Computed values

[HSEsol] UIr3 (space group Pm-3m), (111) surface, 9.2 Å film (remark: doubtful: it includes the strain energy of another functional's geometry): γ_surf = 2.63 J m⁻²
[DFT (PBEsol)] Sn2Pd2La (space group C2/m, No. 12), (010) surface plane, film thickness 6.8 Å: workfunction = 4.07 eV
[optB88-vdW] ordered Mg0.25Hg0.25Zn0.5S (space group I-42m, No. 121), Sb dopant on a S site, 1 of 16 replaced (remark: doubtful: it includes the strain energy of another functional's geometry): ΔE_sub = 3.06 eV
[rVV10] HfZrTiS6 (space group Cm): formation energy from the elements = -1.60 eV per atom